## methylated amorphous SiO2 (a model of SiOCH), with 2.8 Si-CH3 and 1.4 OH per nm², tricarbonyl(2,3-dimethylbutadiene)ruthenium adsorbed on a full inhibitor layer of acetic acid (bound by AcOH + OH* → C2H3O2* + H2O; 0.7 per nm²), 1.45 nm² cell
ωB97M-V//r²SCAN+rVV10 results
remark: not checked against measurements; one patch of a glass that a learned potential made; the slab may have a lower form
molecular ΔE_ads (negative for binding): -0.67 eV